{"formula": "B2 AuZn", "sg": "Pm-3m", "case": "+0.5% uniaxial strain along [111]", "xc": "PBE", "minimum optical phonon frequency ω_min at the Γ point (imaginary modes negative) [cm⁻¹]": 151.9}
{"formula": "AuIn2", "sg": "Fm-3m, #225", "case": "+2% uniaxial deformation along [110], cell otherwise fixed", "xc": "PBEsol+D3(BJ)", "electronic density of states near the Fermi level (within about 0.2 eV) [states/eV per atom]": 0.351, "mean Fermi speed [10⁵ m/s]": 11.38}